First-principles data

With HSE06, we obtain for a CoSn8(10-10) slab (space group P-62m) (6.9 Å film) (remark: doubtful: it includes the strain energy of another functional's geometry) a surface energy γ of 0.3 J m⁻².